Simulation summary

| Compound | Space group | System | Functional | Remark | Result |
|---|---|---|---|---|---|
| unmodified NiAl (110) surface | - | ordered monolayer of the phosphonic acid C10H6F17O3P (R-PO(OH)2 → RPO3H* + ½ H2, R = 1H,1H,2H,2H-perfluorodecyl), 2.89 molecules/nm², 1 per cell | BEEF-vdW on rev-vdW-DF2 geometries | this kind of calculation missed its lab check; such changes were mostly too negative | work function change upon coating -0.01 eV |
| non-crystalline In-Ga oxide of metal composition In:Ga = 2:1 | - | O atom (bonded to 3 In and 1 Ga; 3.58 Å from the defect) at interstitial H (charge -1; as a hydroxyl; nearest metals Ga at 2.5 Å, In at 2.6 Å, In at 2.7 Å, Ga at 2.8 Å and In at 3.5 Å) | r²SCAN | not checked against measurements; a learned potential made the glass; it may ionize in a larger cell; metals trap two of the electrons, and in HSE06 such forms are almost never as stable as charge +1; without the cell's charged background, about 0.2 eV higher per unit of positive charge; with the core hole its sign may differ | O 1s XPS binding energy shift (initial-state approximation) referenced to the mean of all O sites in the defect-free film -0.14 eV; initial-state O 1s core-level shift (CLS) from the same atom's binding energy in the pristine structure -0.71 eV |
| gas-phase adduct of Mo(NH2)F5 with NH3 preceding protonolysis to Mo(NH2)2F4 and HF | - | singlet state | PBE0-D3(BJ)//ωB97X-D3(BJ) | not checked against measurements | enthalpy relative to the separated reactants at 298 K -64.2 kJ/mol |
| clean (111) surface of iridium | - | surface Ir atom (bonded to 9 Ir, and to Ni of the adsorbate; level with the adsorbate-free surface's top heavy atom) beside the adsorbed product of the step Ni(CO)4 → Ni(CO)3* + CO*, θ = 0.98 nm⁻² | RPBE ΔSCF on r2SCAN+rVV10 geometries | its lab check passed, but had no case like this; the product may have lower forms | Ir 4f7/2 binding energy (referenced to the Fermi level, calibrated to one measured line) 60.37 eV; iridium 4f7/2 core-electron binding energy shift (ΔCEBE) from the same level in the substrate -0.43 eV |
| the aqueous cleavage of the Si-Si bond of Si(SiH3)(OH)2-SiH3 (a cluster model of silicon) by F⁻ | - | 6 further explicit waters, etchant at 1 mol/L, associative path | ωB97M-V/SMD//B3LYP-D4 | this method missed its lab check; the change with temperature is unreliable | free energy of activation ΔG_act (80 °C, max. rise from reactants or any prior minimum) 44.9 kJ/mol; decadic logarithm of the Eyring–Polanyi rate per bond in s⁻¹ at 80 °C with etchant at 1 mol dm⁻³ 6.2 |
| bare buckled-dimer Si(100)-p(2×2) + Br (3.4 nm⁻²) | - | recoil ejection of SiBr from the surface, COM kick to SiBr along the outward normal, E_recoil = 17.28 eV, 3 Si-Si bonds to slab, group's Si at depth 2.08 Å from topmost atom, A_cell = 1.18 nm², T = 0 K, one run | r2SCAN molecular dynamics | - | increase in potential energy at t = 77.08 fs 8.17 eV; increase in potential energy at t = 90.42 fs 8.66 eV; increase in potential energy at t = 103.6 fs 8.65 eV |
| diamond (C) | - | nickel substitutional (Ni(C)), charge -2, spin 1, about C3v symmetry, nucleus: Ni with 4 C at 1.77 to 1.78 Å, part of the defect and with the most spin | HSE06 | transition-metal guests' couplings missed their lab check; much of the isotropic part may be the PAW potential's error; the orbital term is left out, and may be large | ⁶¹Ni isotropic hyperfine coupling constant a_iso 25.5 MHz |
| monoclinic As2Se3 | C2/m, #12 | palladium in an interstitial position (Pd(i)), each chemical potential set to the energy per atom of the pure element | rev-vdW-DF2 with HSE06 band edges | a lower state may be missing; not checked against measurements | formation energy with the Fermi level at midgap 0.59 eV; equilibrium charge state for a mid-gap Fermi level 1 e |
| aqueous cleavage of the Si-O bond of SiF3-OAl(OH)3⁻ (a cluster model of a silicate of Al) by HF with H3O⁺ | - | microsolvated by 3 additional H2O, c(preassociated etchant) = 1 mol/L, associative path | LC-ωPBE-D3(BJ)/SMD//B3LYP-D4 | this method missed its lab check; includes the metal's uptake of water; the metal may hold too few waters; forms with a further bridge, which can be much lower, were left out | complexation free energy at 25 °C (reactant complex minus separated reactants) -39.0 kJ/mol; free energy of the Si–F bond-forming transition state TS1 relative to the isolated reactants at 25 °C -21.2 kJ/mol; ΔG for forming the first intermediate, an adduct, from the separate reactants at 25 °C -47.8 kJ/mol; TS2 free energy referenced to the free reactants (H-transfer step, T = 25 °C) -25.2 kJ/mol; ΔG(separated reactants → adduct Int2) at 25 °C -31.5 kJ/mol; ΔG(TS3, Si–O formation) vs. separated reactants at 25 °C -15.9 kJ/mol |
| the gas-phase protolysis WH3(O)Cl + H2 → WH4(O) + HCl | - | - | ωB97X-D3(BJ) | - | new W–H bond length in the first product 1.78 Å; first-product Mayer bond order for the newly created W–H bond 0.95; Hirshfeld partial charge on the W atom of the first product 0.59 e; newly formed H–Cl bond distance in product 2 1.28 Å; MBO of the newly formed H–Cl bond in product 2 0.99 |
| near-interface oxygen vacancy in the HfO2/Ga-terminated GaAs(001) stack | - | 0.4 Å into the amorphous HfO2 from interface 2, the lower cation-terminated (001) face of GaAs against HfO2, at a site bonded to 2 Ga + 1 Hf | HSE06 | one site in one model; a metastable level; a lower structure may be missing; this method missed its lab check | vertical trap level above EV of GaAs, charge state +2 → +1 1.14 eV; Franck-Condon relaxation energy in charge state +1 after the vertical transition from +2 0.77 eV; ΔQ between the relaxed geometries of charge states +2 and +1 6.6 amu^½ Å |
| cubic ZnTe | F-43m, #216 | cleavage fracture on (111) planes, cleaved between atomic layers 2.65 Å apart, one surface Zn-terminated and the other Te-terminated | r²SCAN | not checked against measurements; may depend on the slab's thickness | relaxed work of separation W_sep in the 1×1 surface cell (both surfaces combined) 1.798 J/m^2; ideal work of separation W_sep to create two unrelaxed surfaces 1.966 J/m^2; rigid W_sep per broken bond 1.99 eV |
| Nb2N | P-31m | Rh migration by the vacancy mechanism, on Nb's site, paired with a vacancy of Nb | optB86b-vdW on r2SCAN geometries | not checked against measurements | binding energy of the solute–vacancy pair (positive values mean binding) 0.49 eV |
| amorphous In-Ga oxide (In:Ga = 1:5) | - | O atom (neighbours Ga at 1.88 Å (which has 5 O), Ga at 1.88 Å (4 O), Ga at 2.06 Å (5 O)), defect-free, quenched sample 5, 1 eV broadening, energy scale calibrated to ZnO's measured peak | r2SCAN with half a core hole | such values missed their lab check; a learned potential made the glass | O K-edge onset energy (σ = 0.25 Mb) 532.71 eV; O K-edge XAS centroid (528–548 eV) 539.54 eV; O K-edge XANES peak energy (peak 1 of 3) 534.4 eV; E_peak (O K-edge XAS, 2nd of 3 peaks) 540.9 eV; O K-edge photoabsorption peak location (no. 3 of 3) 544.6 eV |
| dissociation of adsorbed Si2H6 into adsorbed SiH3SiH2 and adsorbed H on the Si-terminated (011) surface of IrSi (b < a < c setting) precovered with 7.6 Si per nm² | - | supercell area of 1.57 nm² | rev-vdW-DF2 | not checked against measurements | surface reaction energy ΔE, each adsorbate in its own cell -1.02 eV |
| α-cristobalite SiO2(101) with 4.9 single silanols per nm² | - | band of the O-H stretch of OH bonded to Hf (the highest in wavenumber of 3 such; one mode per cell) at the reacting site before the step Hf-O-H* + Ti(OMe)4 → Hf-O-Ti(OMe)3* + MeOH (earlier: HfCl4 binds at O-H and loses Cl as HCl, then H2O replaces the grafted group's Cl with OH, releasing HCl (three times)), 1.6 nm² cell | PBEsol | such values missed their lab check in r2SCAN+rVV10 | ν̃_harm 3828 cm^-1 |
| amorphous Al2O3 with a surface OH density of 7.2 nm⁻² | - | band of the Al-O stretch of OH bonded to Al (mixed with the motion of the slab's own bonds; bend of OH bonded to Al; the lower in wavenumber of 2 such; one mode per cell) at the reacting site before the step O-H* + HfCl4 → O-HfCl3* + HCl, 1.1 nm² surface cell | rev-vdW-DF2 | such values missed their lab check in r2SCAN+rVV10; one small patch, and a learned potential made the glass; other bonds also changed, which the equation doesn't show; less sure, as it couples to atoms that were held | ν̃_harm 768 cm^-1 |
| amorphous multicomponent oxide with In, Ga and Zn cations in a mole ratio of 1:1:2 | - | O atom (of a hydroxyl; neighbours Zn at 2.10 Å (which has 4 O), Zn at 2.13 Å (4 O), In at 2.19 Å (5 O); H at 0.989 Å; 0.99 Å from the defect) at interstitial H (charge -1; as a hydroxyl; nearest metals Zn at 2.5 Å, Zn at 2.6 Å, Ga at 2.7 Å, In at 2.9 Å and Zn at 3.0 Å) | r²SCAN | such values missed their lab check; a learned potential made the glass; metals trap two of the electrons, and in HSE06 such forms are almost never as stable as charge +1; includes a lasting rearrangement of the glass | ¹⁷O C_Q -4.98 MHz; η (EFG) 0.47 |
| amorphous multicomponent oxide with In, Ga and Zn cations in a mole ratio of 3:2:1 | - | O atom (bonded to 3 In and 1 Zn; 3.31 Å from the defect) at interstitial H (charge -1; as H on metal; nearest metals Zn at 1.6 Å, In at 1.9 Å, In at 2.8 Å, Ga at 3.1 Å and In at 3.4 Å) | LAK on r2SCAN geometries | such values missed their lab check; a learned potential made the glass; usually not the lowest form at this charge; includes a lasting rearrangement of the glass | ¹⁷O C_Q 2.07 MHz |
| polar Pca2₁ phase of Hf0.5Zr0.5O2 with 6.25 cat.% La and 6.25 cat.% Ta | - | (001)-oriented film, ε = +2% (biaxial), one Hf14Zr14La2Ta2O64 special quasirandom structure, monodomain, x1 along the long cell axis, x3 along P referenced to fluorite | PBEsol | not checked against measurements | elastic stiffness constant C11 191 GPa; elastic stiffness constant C22 335 GPa; elastic stiffness constant C33 323 GPa; elastic stiffness constant C23 104 GPa; elastic stiffness constant C13 57 GPa; elastic stiffness constant C12 57 GPa |
| diamond (Fd-3m) with Te on 0.781% of the C sites (1.4×10²¹ cm⁻³) | - | periodic array of neutral dopants, at the undoped r2SCAN lattice, site symmetry 3m, no spin-orbit coupling | LAK on r2SCAN geometries | not checked against measurements; another form is close in energy, and other methods may prefer it | calculated Ē(Te p, gap) − EV 3.93 eV; calculated Te p gap-state band bottom, measured from the valence-band maximum 3.65 eV; calculated top of the Te p impurity level in the band gap, relative to the valence band maximum 4.10 eV; occupancy f of the Te-p gap level 100 %; Te share of the in-gap Te p level 36 % |
| interstitial Ag atom in organosilicate glass (SiCOH) with a single methyl group per Si | - | q = +2, EF = Eg/2 above the VBM, average of the lowest-energy sites of all cells | PBEsol on r2SCAN geometries | not checked against measurements; the glass is a bond-switching model; charge or spin leaves the guest in some cells | solution energy with bulk silver as the reference state 6.31 eV; solution energy relative to a free silver atom 3.22 eV |
| interstitial H near the interface of SiO2 on Si(001) | - | 1.2 Å into the Si from interface 1, bonded to 2 Si at charge +1, bonded to 1 Si at charge -1, Fermi level at the VBM of Si, against H2 molecules | HISS | one site in one model; not checked against measurements | formation energy of the +1 charge state 0.28 eV; formation energy of the 0 charge state 1.22 eV; formation energy of the -1 charge state 2.20 eV |
| amorphous multicomponent oxide with In, Ga and Zn cations in a mole ratio of 1:1:4 | - | Ga atom (bonded to 4 O; 3.98 Å from the defect) at an O vacancy (charge +2; the missing O was bonded to 1 In and 3 Zn; nearest metals Zn at 1.8 Å, Zn at 2.0 Å, Zn at 2.2 Å, In at 2.4 Å and Ga at 3.5 Å) | LAK on r2SCAN geometries | such values missed their lab check; a learned potential made the glass | C_Q(⁷¹Ga) -12.2 MHz |
| a 4-atom Mn cluster on bare wurtzite ZnO(10-10) | - | lowest form found, unreacted with the surface | PBEsol | the same calculation in r2SCAN+rVV10 missed its lab check; rests on an intact structure that is metastable against reacting with the surface | cohesive energy per atom of the adsorbed cluster, including its bonding to the surface, vs. free atoms (positive = bound) 2.82 eV; energy cost of dividing into two surface-bound clusters with 2 and 2 atoms -0.22 eV |
| ordered Hf0.5Zr0.5O2 | Pc, #7 | fluorine-yttrium pair (F(O)–Y(Hf)), polar orthorhombic phase, Hf and Zr in alternate (001) planes, charge +1, spin 1/2, on the O site with 2 Hf and 1 Zr at a mean 2.11 Å, about C1 symmetry, nucleus: Zr with 7 O at 2.05 to 2.24 Å, 2.17 Å from the atom with the most spin | DD-PBE0 on HSE06 geometries | a lower, rearranged state exists | ⁹¹Zr quadrupole coupling constant CQ 31.1 MHz; Voronoi atomic spin population ρ -0.020 electrons |
| gas-phase dissociative electron attachment e⁻ + SbMe2(tBu) → SbMe(tBu) + CH3⁻ | - | - | ωB97M-V//ωB97X-D3(BJ) | not checked against measurements | 0 K thermochemical threshold energy 2.48 eV |
| amorphous multicomponent oxide with In, Ga and Zn cations in a mole ratio of 4:1:1 | - | Zn atom (bonded to 4 O; 2.67 Å from the defect) at interstitial H (charge -1; as a hydroxyl; nearest metals In at 2.4 Å, Ga at 2.5 Å, In at 2.5 Å, In at 2.6 Å and Zn at 2.7 Å) | r²SCAN | not checked against measurements; a learned potential made the glass; it may ionize in a larger cell; metals trap two of the electrons, and in HSE06 such forms are almost never as stable as charge +1; includes a lasting rearrangement of the glass; without the cell's charged background, about 0.2 eV higher per unit of positive charge; with the core hole its sign may differ | Zn 1s XPS binding energy shift (initial-state approximation) referenced to the mean of all Zn sites in the defect-free film 0.41 eV; initial-state Zn 1s core-level shift (CLS) from the same atom's binding energy in the pristine structure 0.28 eV |
| diamond-cubic Ge | Fd-3m, #227 | arsenic-carbon pair (As(Ge)–C(Ge)), net magnetization 0 μB (q = +1), 1 μB (q = 0) | DD-r2SCAN + one-dimensional multiphonon theory with HSE06 coupling | a lower electronic state was found; the pair isn't bound at some charges; one vibration describes it poorly; other routes probably dominate; such values missed their lab check badly, and real capture can be far faster | direct multiphonon hole capture cross-section at 300 K, charge state 0 2.4e-20 cm² |
| h-BN | P6_3/mmc, #194 | magnesium-nitrogen pair (Mg(B)–N(B)), at the measured lattice, charge 0, spin 1/2, about C1 symmetry, nucleus: B with 3 N at 1.44 to 1.47 Å, 2.46 Å from the atom with the most spin | HSE06 | in a test radical the isotropic part was over 25% off the all-electron value | isotropic ¹¹B hyperfine coupling constant -1.44 MHz; dipolar hyperfine coupling T of ¹¹B (A∥ = a_iso + 2T) 2.24 MHz |
| monoclinic ordered Ga0.125Al0.875N | Cm, #8 | gold in an interstitial position (Au(i)), ordered alloy | G0W0 from r2SCAN + r2SCAN relaxation energies | a lower state may be missing; not converged with the cell's size; spin-orbit coupling matters here, and is left out; less sure for a partly filled d or f shell; a charge may not be stable; the host's gap may be too narrow; not checked against measurements | (+1/0) charge transition level above the VBM 4.65 eV; (0/−1) charge transition level above the VBM 4.56 eV |
| aqueous-phase reaction between HF2⁻ and SiH(OSiH3)2–OSiH3 (hydrogen silsesquioxane cluster model) that breaks the Si–O bond | - | 3 extra explicit H2O, [etchant] = 1 M, associative pathway | LC-ωPBE-D3(BJ)/SMD//B3LYP-D4 | this method missed its lab check; no saddle was found, so a constrained structure stands in for it | free energy of the Si–F bond-forming transition state TS1 relative to the isolated reactants at 25 °C 51.8 kJ/mol |